DFT results

PET-OMat-S (machine-learned potential) gives YNi3AlTl (Imma) a transverse wave speed cT in a polycrystalline solid of 2.509 km s⁻¹ and an elastic-constant Debye temperature TD of 328.0 K.
MACE-MPA-0 (machine-learned potential) gives ordered Al1.5In0.5Ge2O7 (R-3m) a bulk modulus of 195 GPa.
HISS predicts that a (110)-oriented slab of RbScO2 (thickness t ≈ 10 Å (ordered-cell indices), Na substitution at the outermost Rb sites) has an electron affinity (EA) of 1.5 eV.
WC gives the ScAu5 (10-10) surface (P-62m) (13.0 Å thick) an E_vac − EF of 4.8 eV.